DFT results

formula	space group	method	result
Ga2MoWO8F2	P-4m2	AM05	calculated Eg 3.28 eV
CoPt2Ni	P2/m	HSE06	density of electronic states g(E) within roughly 0.2 eV on either side of the Fermi level 0.284 states/eV per atom; spin polarisation of the electronic states near the Fermi level -3.28 %; highest spin magnetic moment among all atomic sites 2.257 μB